| crystal | symmetry | system | theory | ⁷³Ge quadrupolar coupling constant [MHz] | nuclear quadrupole coupling asymmetry η | site spin magnetisation (Voronoi-cell integration) [electrons] | PAW-sphere s spin population of the atom [electrons] | l = 1 component of the spin population in the atom's PAW sphere [electrons] | N_d↑ − N_d↓ in the atom's PAW sphere [electrons] |
|---|---|---|---|---|---|---|---|---|---|
| rutile GeO2 | P42/mnm | As on Ge's site next to N on O's site, charge +1, spin 1/2, about Cs symmetry, nucleus: Ge with 5 O at 1.86 to 1.88 Å and 1 N at 1.97 Å, 1.97 Å from the atom with the most spin | HSE06 | -10.6 | 0.85 | -0.007 | -0.004 | -0.009 | -0.001 |